{"formula": "cubic HoHg (110)/monoclinic MoO2 (10-1) stack", "xc": "r²SCAN+rVV10", "work of separation [J/m²]": 2.61, "shortest distance across [Å]": 2.11, "contact potential [eV]": -1.00}
{"formula": "P-4m2 Ga2AsP(100) [zincblende (110)] on C2/m Al2O3(100)", "xc": "r²SCAN+rVV10", "work of separation [J/m²]": 0.31, "shortest distance across [Å]": 2.08, "interface dipole [eV]": 0.25}
{"formula": "cubic ZnTe (100)/orthorhombic LaAsTe (101) stack", "xc": "r²SCAN+rVV10", "work of separation [J/m²]": 0.49, "shortest distance across [Å]": 2.65, "interface dipole [eV]": 0.88}
{"formula": "W(110) on TiAl-ended Ti3AlN(111) (antiperovskite structure)", "xc": "r²SCAN+rVV10", "work of separation [J/m²]": 5.81, "work of adhesion (at most twice the metal's surface energy) [J/m²]": 5.81, "contact angle [degrees]": 61, "spacing [Å]": 2.17}
{"formula": "cubic GaP (110)/cubic LiZnP (110) stack", "xc": "r²SCAN+rVV10", "work of separation [J/m²]": 1.68, "shortest distance across [Å]": 2.41, "interface dipole [eV]": 0.97}
{"formula": "hexagonal Ti (10-10)/tetragonal LaSF (001) stack", "xc": "r²SCAN+rVV10", "remark": "this method failed a lab check: work of separation", "work of separation [J/m²]": 2.24}
{"formula": "Fm-3m Pb(100) on P63/mmc BN(0001)", "xc": "r²SCAN+rVV10", "remark": "this method failed a lab check: work of separation", "work of separation [J/m²]": 0.32}
{"formula": "cubic PtSn2 (111)/cubic Rh (111) stack", "xc": "r²SCAN+rVV10", "work of separation [J/m²]": 2.81, "shortest distance across [Å]": 2.63, "contact potential [eV]": -0.92}
{"formula": "CuAu (101)/PtSi (011)", "xc": "r²SCAN+rVV10", "work of separation [J/m²]": 2.40, "work of adhesion (at most twice the metal's surface energy) [J/m²]": 2.40, "contact angle [degrees]": 45, "spacing [Å]": 1.85}
{"formula": "rhombohedral NiTiO3 (0001)/cubic PbSe (111) stack", "xc": "r²SCAN+rVV10", "work of separation [J/m²]": 0.82, "shortest distance across [Å]": 2.44, "interface dipole [eV]": 0.37}
{"formula": "I-42d MgSiAs2(110) on I4/mmm La2O2Te(102)", "xc": "r²SCAN+rVV10", "work of separation [J/m²]": 0.88, "shortest distance across [Å]": 1.68, "interface dipole [eV]": 1.75}
{"formula": "CuAu (101)/N-terminated Ta2N (−12−11)", "xc": "r²SCAN+rVV10", "work of separation [J/m²]": 2.63, "work of adhesion (at most twice the metal's surface energy) [J/m²]": 2.63, "contact angle [degrees]": 29, "spacing [Å]": 1.49}
{"formula": "Os (0001)/ScB2 (10−11)", "xc": "r²SCAN+rVV10", "work of separation [J/m²]": 4.20, "work of adhesion (at most twice the metal's surface energy) [J/m²]": 4.20, "contact angle [degrees]": 81, "spacing [Å]": 1.78}
{"formula": "Au(111) on ZnGa2O4(001) (spinel structure)", "xc": "r²SCAN+rVV10", "remark": "this method failed a lab check: a work of adhesion's change between two substrates", "work of separation [J/m²]": 0.95, "work of adhesion (at most twice the metal's surface energy) [J/m²]": 0.95, "contact angle [degrees]": 103}
{"formula": "Rh (111)/LiNbO3 (11−20)", "xc": "r²SCAN+rVV10", "remark": "this method failed a lab check: a work of adhesion's change between two substrates", "work of separation [J/m²]": 1.27, "work of adhesion (at most twice the metal's surface energy) [J/m²]": 1.27, "contact angle [degrees]": 122}
{"formula": "tetragonal TiAlN2 (001) [rock salt (100)]/tetragonal Pd4S (110) stack", "xc": "r²SCAN+rVV10", "work of separation [J/m²]": 3.44, "shortest distance across [Å]": 2.14, "contact potential [eV]": -3.19}